Computed values

r²SCAN-D4//ωB97X-D3(BJ) run on gas-phase dissociation TaO(OMe) → TaO + OCH3 (remark: not checked against measurements) finished: bond dissociation energy at 0 K = 4.63 eV
optB88-vdW//rev-vdW-DF2 run on surface dissociation step Hf(NH)Cl₄* + * → Hf(NH)Cl₃* + Cl* on Hf/N-terminated HfN(100) (remark: this method puts whole depositions too far uphill; the program warned about an electronic state) finished: reaction energy (each species adsorbed separately) = -0.47 eV